Calculated properties

With DFT-r2SCAN, we obtain for monoclinic zirconium(IV) oxide a mean longitudinal polar phonon of 84 meV.
With DFT-r2SCAN, we obtain for La3Ga3Al2SnO14 [P321] a mean on site force constant (La) of 171 N/m, a mean on site force constant (Ga) of 361 N/m, a mean on site force constant (Al) of 472 N/m, a mean on site force constant (Sn) of 458 N/m and a mean on site force constant (O) of 230 N/m.
Calculations on Li4P4O8N4H4·4H2O [P-1] with DFT-r2SCAN yield an electron Frohlich coupling of 1.95, an electron polaron binding of 174 meV, an electron polaron mass of 0.86 m_e, a hole Frohlich coupling of 13.9 and a mean longitudinal polar phonon of 87 meV.
Calculations on Na2ZnSn2S6 [Fdd2] (T/K = 300) with r2SCAN+rVV10 yield a median free path (heat carriers) of 12 nm, a median speed (heat carriers) of 1.9 km/s and a median lifetime (heat carriers) of 6.7 ps.